First-principles data

formula, space group, case, theory, specific surface energy [J/m2]
Ag8In7ZrTe8Se8, C2, (110) surface, r2SCAN+rVV10, 0.4
(015) Hf3Cu4Ga4 surface, "Immm, orthorhombic", -, r2SCAN, 1.8